DFT results

Q: What does HISS give for a NbW(111) slab (Fd-3m, #227) (11.1 Å thick film)?
A: The work function is 3.52 eV.

Task: estimate the HSE result for a CLiN(110) slab (Pnma, #62) (10.1 Å thick film).
Answer: electron affinity 1.39 eV

Task: estimate the SevenNet-l3i5 (machine-learned potential) result for the point defect Sr_{Ba} in Ba2Pt3Si4Zn (C222, #21) (site fraction 1/6).
Answer: substitution energy -0.30 eV

Q: What does r²SCAN give for the point defect Ba_{K} in ClHIK (Pm, #6) (site fraction 1/8)?
A: The lattice constant a is 4.825 Å, the lattice constant b is 4.710 Å, the lattice constant c is 6.657 Å, the mean distance from the doped site to its 6 nearest neighbours is 3.465 Å and the change in volume per atom is 0.360 %.

Q: What does r²SCAN give for the point defect V_{F}^× (site 3 of 3) in CsF7Y2 (Cmmm, #65) (40 atoms/cell)?
A: The net spin moment of the cell is 1 μB and the largest spin moment on one atom is 0.068 μB.

Q: What does HISS give for a CuGaPt4(110) slab (C2/m, #12) (10.8 Å thick film)?
A: The density of states within about 0.2 eV of the Fermi level is 0.320 states/eV per atom.

Q: What does TM give for the point defect Pd_{Pt} (4-fold site) in IrLa2Pt3Si4 (P-4m2, #115) (site fraction 1/12) (remark: doubtful: it includes the strain energy of another functional's geometry)?
A: The substitution energy is 0.39 eV.

Task: estimate the GGA-PBEsol result for neutral vanadium on the Cr site (next to 2 Cr and 6 V) in Cr5V3 (Im-3m, #229) (32-atom supercell, Cr-rich conditions).
Answer: formation energy 0.33 eV

Q: What does HSE give for a Mg3MoN3(001) slab (Cmcm, #63) (6.7 Å thick film)?
A: The work function is 3.33 eV.

Q: What does r²SCAN+rVV10 give for a sheet of YHBrI (P-3m1) (2 layers)?
A: The calculated band gap is 3.63 eV.

Task: estimate the HSE result for the point defect Ir_{Zr} in O2Zr (P42/nmc, #137) (site fraction 1/16).
Answer: calculated widest gap near the Fermi level 2.258 eV, calculated gap between filled and empty levels 2.258 eV, net spin moment of the cell 1 μB and largest spin moment on one atom 0.591 μB
Experiment gives undoped O2Zr (tetragonal, P42/nmc) a band gap of 5.8 eV.

Task: estimate the GGA-PBEsol result for a neutral Pd vacancy (site 3 of 5) in ScPd14Au (P4/mmm) (32-atom cell, from the pure elements).
Answer: formation energy 1.70 eV

Q: What does HSE06+D3(BJ) give for the point defect V_{Se}^× (site 5 of 7) in Hf3Se7TeZr (P3m1, #156) (relative to the pure elements, supercell of 36 atoms) (remark: doubtful: it includes the strain energy of another functional's geometry)?
A: The formation energy is 4.47 eV.

Task: estimate the MACE-MPA-0 (machine-learned potential) result for the point defect Ni_{Ti} in beta-AuTi3 (site fraction 1/24).
Answer: substitution energy 0.26 eV

Q: What does r²SCAN give for the point defect Al_{Ga}^× (site 3 of 3) in Al3Ga3InSb7 (Imm2, #44) (relative to the pure elements, supercell of 28 atoms)?
A: The formation energy is -0.09 eV.

Q: What does LDA give for AsGe3P2 (C2/m, #12)?
A: The calculated band gap is 0.43 eV.

Q: What does r²SCAN give for the point defect Ge_{Al} in AlNbRu2 (Fm-3m, #225) (site fraction 1/8)?
A: The lattice constant a is 6.151 Å, the mean distance from the doped site to its 8 nearest neighbours is 2.665 Å and the change in volume per atom is -0.175 %.

Task: estimate the r²SCAN result for Ag2ZnF5 (Cmcm).
Answer: formation energy -1.68 eV per atom

Task: estimate the SevenNet-l3i5 (machine-learned potential) result for a neutral Sb-on-In antisite (site 4 of 5) in In5SnSb3Te (P1) (30-atom cell, from the pure elements).
Answer: formation energy 1.00 eV

Q: What does r²SCAN give for the point defect C_{i}^× in CN3Nb4Ta4 (P3m1, #156) (48 atoms/cell)?
A: The largest shift of a host atom is 2.434 Å.

Q: What does rev-vdW-DF2 give for the point defect P_{S} (next to 2 Ca and 4 Sn) in CaS4Sn3 (Cmmm, #65) (site fraction 1/16) (remark: doubtful: it includes the strain energy of another functional's geometry)?
A: The substitution energy is 1.77 eV.

Q: What does SCAN0 give for CdCu2GeS2Se2 (Fmm2, #42)?
A: The calculated band gap is 2.12 eV.

Task: estimate the r²SCAN result for a MgN2Zn2(10-11) slab (P-3m1, #164) (12.8 Å thick film).
Answer: calculated band gap 0.60 eV

Q: What does HISS give for a Hg2Se5Zn3(100) slab (Imm2, #44) (8.2 Å thick film)?
A: The calculated band gap is 2.39 eV.

Q: What does GGA-PBEsol give for Al2CoIrO8 (Immm, #71) (remark: doubtful)?
A: The bulk modulus is 230 GPa.

Task: estimate the LDA result for Cd substituting for In (site 1 of 5) in In5AlN4As2 (P3m1) (1 in 15).
Answer: density of states within about 0.4 eV of the Fermi level 0.176 states/eV per atom

Q: What does HSE give for a 2D form of CdPbS4Sn2 (Pm, #6) (2 monolayers) (remark: doubtful)?
A: The electron affinity is 2.77 eV.

Task: estimate the GGA-PBEsol result for a CdGe2Na6(010) slab (C2/m, #12) (5.2 Å thick film).
Answer: surface energy 0.33 J/m²

Q: What does r²SCAN give for the point defect In_{Zn} (next to 4 Te) in Cd2STe3Zn2 (Pm, #6) (site fraction 1/8)?
A: The lattice constant a is 7.118 Å, the lattice constant b is 4.401 Å, the lattice constant c is 7.648 Å, the mean distance from the doped site to its 4 nearest neighbours is 2.893 Å and the change in volume per atom is 2.336 %.

Q: What does r²SCAN+D3(BJ) give for CaThI6 (C2/m)?
A: The mean spacing of the layers is 6.502 Å.

Task: estimate the HSE result for a Hf5In2Nb(100) slab (I4/mmm, #139) (4.3 Å thick film).
Answer: density of states within about 0.2 eV of the Fermi level 0.817 states/eV per atom

Q: What does r²SCAN give for the point defect Sc_{Y}^× in Al3Cu2NiScY2 (Amm2, #38) (36 atoms/cell)?
A: The density of states within about 0.4 eV of the Fermi level is 0.672 states/eV per atom.